Calculations on CoP₂O₇ [P1̄] with r2SCAN+U shifted to the HSE06 gap yield a calculated energy difference ΔE (absorption onset minus band gap) of 0.09 eV, an E_onset (direct absorption, α = 10/μm) of 2.59 eV, a direct absorption coefficient at 589 nm of 0.00 per μm and an ideal solar cell efficiency for a 0.5 μm thick absorber with direct absorption only of 14.5 %.

With r2SCAN+rVV10 shifted to the HSE06 gap, we obtain for BiRa₂I [R3̄m] a calculated energy difference ΔE (absorption onset minus band gap) of 0.02 eV, an E_onset (direct absorption, α = 10/μm) of 1.87 eV, a direct absorption coefficient at 589 nm of 14 per μm and an ideal solar cell efficiency for a 0.5 μm thick absorber with direct absorption only of 32.0 %.

Calculations on In₅CuTe₈ [C2] with r2SCAN+rVV10 shifted to the HSE06 gap yield a calculated energy difference ΔE (absorption onset minus band gap) of 0.56 eV, an E_onset (direct absorption, α = 10/μm) of 1.99 eV, a direct absorption coefficient at 589 nm of 15 per μm and an ideal solar cell efficiency for a 0.5 μm thick absorber with direct absorption only of 23.4 %.

With r2SCAN+rVV10 shifted to the HSE06 gap, we obtain for Pb₃Na₂S₄ [C2/m] a calculated energy difference ΔE (absorption onset minus band gap) of 0.15 eV, an E_onset (direct absorption, α = 10/μm) of 2.76 eV, a direct absorption coefficient at 589 nm of 0.00 per μm and an ideal solar cell efficiency for a 0.5 μm thick absorber with direct absorption only of 17.6 %.

Calculations on AgPdIrF6 [P42nm] with r2SCAN shifted to the HSE06 gap yield a calculated energy difference ΔE (absorption onset minus band gap) of 0.04 eV, an E_onset (direct absorption, α = 10/μm) of 1.66 eV, a direct absorption coefficient at 589 nm of 35 per μm and an ideal solar cell efficiency for a 0.5 μm thick absorber with direct absorption only of 29.3 %.

With r2SCAN shifted to the HSE06 gap, we obtain for MnTl₃K₄O₈ [C2/m] a calculated energy difference ΔE (absorption onset minus band gap) of 0.73 eV, an E_onset (direct absorption, α = 10/μm) of 4.07 eV, a direct absorption coefficient at 589 nm of 0.0080 per μm and an ideal solar cell efficiency for a 0.5 μm thick absorber with direct absorption only of 5.3 %.

With r2SCAN shifted to the HSE06 gap, we obtain for LiNbSeS [P-3m1] a calculated energy difference ΔE (absorption onset minus band gap) of 0.79 eV, an E_onset (direct absorption, α = 10/μm) of 1.83 eV, a direct absorption coefficient at 589 nm of 22 per μm and an ideal solar cell efficiency for a 0.5 μm thick absorber with direct absorption only of 12.7 %.

With r2SCAN+rVV10 shifted to the HSE06 gap, we obtain for InScAg₂Se₄ [I4̄] a calculated energy difference ΔE (absorption onset minus band gap) of 0.11 eV, an E_onset (direct absorption, α = 10/μm) of 2.83 eV, a direct absorption coefficient at 589 nm of 0.00 per μm and an ideal solar cell efficiency for a 0.5 μm thick absorber with direct absorption only of 15.8 %.